DFT-r2SCAN predicts that O_As at the Ga-core Lomer edge dislocation in gallium(III) arsenide [F-43m] (Burgers vector 1/2⟨110⟩, line along ⟨110⟩, glide plane (001), core structure: 5/7 ring, one defect per 16.0 Å of line) (remark: this method missed its lab check in Si; includes the potential of a charged line, which depends on the cell; the crystal between the cell's cores is strongly sheared) has an Eb to the dislocation (Eb > 0 attractive), EF − E_VBM = 0.24 eV of 1.84 eV and an Eb to the dislocation (Eb > 0 attractive), EF − E_VBM = 0.37 eV of 1.84 eV.